DFT results

optB88-vdW//rev-vdW-DF2 gives SiH$_{3}$N(CH$_{3}$)$_{2}$ adsorbed on the N(CH$_{3}$)$_{2}$-precovered (3.5 nm⁻²), Ni/Si-terminated NiSi(111) surface (surface cell area 1.16 nm²) (remark: a rough estimate, and no saddle; the path's top lies elsewhere) an energy to press the molecule through the layer, relative to the gas of 0.51 eV.